DFT results

r2SCAN+U run on CsTi3F9 [C2/m, monoclinic] finished: titanium 3d density of states at the Fermi energy per eV per titanium atom = 0.93, fluorine 2p density of states at the Fermi energy per eV per fluorine atom = 0.025